Calculated properties

At the GGA-PBEsol level, zirconium at the hafnium position (site 1 of 2) in Hf$_{2}$Si$_{3}$C$_{5}$ [P3m1, #156] (1/8 substitution) shows an energy of substitution of 0.27 eV. At the GGA-PBE level, indium at the germanium position (site 3 of 6) in Ge$_{6}$SiC [P3m1, #156] (1/24 substitution) (remark: doubtful: it includes the strain energy of another functional's geometry) shows an energy of substitution of 0.92 eV.